Simulation summary

* bixbyite Y$_2$O$_3$, N$_\text{O}$–Si$_\text{Y}$ pair, charge +3, spin 1/2, on the Y site with 6 O at a mean 2.28 Å, about C1 symmetry, nucleus: Y with 6 O at 2.18 to 2.47 Å, 3.37 Å from the atom with the most spin: HSE06 (remark: the isotropic part lacks core polarization) A$_{iso}$(⁸⁹Y) -5.92 MHz, ⁸⁹Y uniaxial hyperfine constant (A∥ − a$_{iso}$)/2 -0.86 MHz